DFT results

rock-salt LiBr in Fm-3m, on the r2SCAN structure / diffusion Monte Carlo / atomization energy per atom: 3.29 eV per atom; vs experiment: cohesive energy 3.23 eV per atom (NaCl type)
zabuyelite (lithium carbonate), structure from r2SCAN relaxation / diffusion Monte Carlo / atomization energy per atom: 5.23 eV per atom
defect chalcopyrite In₂HgTe₄ in I4̄, #82 / r2SCAN+rVV10 / atomization energy per atom: 2.67 eV per atom
CdSiO3 in P21/c / r²SCAN / atomization energy per atom: 5.19 eV per atom
V₅Ge₃ in I4/mcm, #140 / r2SCAN+rVV10 / atomization energy per atom: 5.05 eV per atom
monoclinic CaSi₂O₅ / r2SCAN+rVV10 / atomization energy per atom: 6.45 eV per atom
vacancy-ordered double perovskite cesium tellurium bromide / r2SCAN+rVV10 / atomization energy per atom: 2.69 eV per atom
K₂O₂ (potassium peroxide) in Cmce, #64, structure from r2SCAN relaxation / AFQMC / atomization energy per atom: 3.00 eV per atom
wurtzite GaN in P63mc, on the r2SCAN structure / RPA / atomization energy per atom: 4.38 eV per atom; vs experiment: cohesive energy 206 kcal/mol
Ag5IO6 in R-3c / r²SCAN / atomization energy per atom: 2.99 eV per atom
NaCrSi2O6 in C2/c / r²SCAN / atomization energy per atom: 5.87 eV per atom
Re₂O₇ (rhenium(VII) oxide) in P2₁2₁2₁, #19 / r²SCAN / atomization energy per atom: 5.46 eV per atom; vs experiment: cohesive energy 5.2299 eV per atom (rhombic, 0 K)
BeSO₄ (beryllium sulfate) in I4̄, #82, structure from r2SCAN relaxation / RPA / atomization energy per atom: 4.59 eV per atom
B2 NiGa in Pm-3m / r²SCAN / atomization energy per atom: 4.11 eV per atom
antifluorite lithium selenide, structure from r2SCAN relaxation / RPA / atomization energy per atom: 3.20 eV per atom; vs experiment: cohesive energy 3.34 eV per atom (heats of formation)
CrS (chromium(II) sulfide) in C2/c, #15 / r²SCAN / atomization energy per atom: 4.09 eV per atom; vs experiment: CrS (phase not stated): cohesive energy 824 kJ/mol (heats of formation)